Computed values

Q: What does r2SCAN on rescaled PBEsol geometries give for a free-standing 1.2 nm thick (111) film of nickel (Fm-3m) (6 atomic layers thick, [10-1] transport direction, T = 300 K) (remark: not checked against measurements)?
A: The ballistic conductance per width (Fermi level shifted by -0.2 eV) is 22.7 G₀/nm, the ballistic conductance per width (Fermi level shifted by -0.1 eV) is 23.1 G₀/nm, the ballistic conductance per width (Fermi level shifted by +0.1 eV) is 23.9 G₀/nm and the ballistic conductance per width (Fermi level shifted by +0.2 eV) is 25.0 G₀/nm.

Task: estimate the PBEsol + non-self-consistent spin-orbit coupling on rescaled r2SCAN geometries result for a free-standing 0.81 nm thick (101) film of Al3Hf (I4/mmm) (D0₂₂ phase, N = 9 layers, Al-terminated both sides, cut at 0.90 Å above the next Al layer, 300 K, j ∥ [010]) (remark: not checked against measurements; partly reconstructed from the ideal cut).
Answer: ballistic conductance per width (Fermi level shifted by -0.2 eV) 5.17 G₀/nm, ballistic conductance per width (Fermi level shifted by -0.1 eV) 4.01 G₀/nm, ballistic conductance per width (Fermi level shifted by +0.1 eV) 3.55 G₀/nm and ballistic conductance per width (Fermi level shifted by +0.2 eV) 3.93 G₀/nm

Q: What does r2SCAN give for a free-standing 1.17 nm thick (111) film of hafnium mononitride (Fm-3m) (9-atomic-layer slab, Hf termination on both surfaces, 300 K, current ∥ [10-1]) (remark: not checked against measurements; magnetic here, unlike the bulk, perhaps spuriously; functionals differ widely on its moments)?
A: The ballistic conductance per width (Fermi level shifted by -0.2 eV) is 8.44 G₀/nm, the ballistic conductance per width (Fermi level shifted by -0.1 eV) is 8.44 G₀/nm, the ballistic conductance per width (Fermi level shifted by +0.1 eV) is 8.58 G₀/nm and the ballistic conductance per width (Fermi level shifted by +0.2 eV) is 9.66 G₀/nm.

Q: What does r2SCAN give for a free-standing 1.12 nm thick (101) film of copper dialuminide (I4/mcm) (18 atomic layers, Al termination top and bottom, bulk-truncated d12(Al–Cu) = 0.34 Å, ordered H adatoms (4.3 nm⁻²) on the top face only, 300 K, I ∥ [1-1-1]) (remark: not checked against measurements)?
A: The ballistic conductance per width (Fermi level shifted by -0.2 eV) is 7.80 G₀/nm, the ballistic conductance per width (Fermi level shifted by -0.1 eV) is 7.64 G₀/nm, the ballistic conductance per width (Fermi level shifted by +0.1 eV) is 6.52 G₀/nm and the ballistic conductance per width (Fermi level shifted by +0.2 eV) is 7.03 G₀/nm.